DFT results

| Formula | Symmetry | Case | Method | Remark | Result |
|---|---|---|---|---|---|
| SnSi3 | R3m | (11-20) surface, 8.1 Å film, hydrogen-capped | PBE | - | ionization potential 4.70 eV |
| InGa2As2Sb | P3m1 | (11-20) facet, film 6.4 angstroms in thickness | LDA | doubtful: it includes the strain energy of another functional's geometry | surface energy 0.60 J/m² |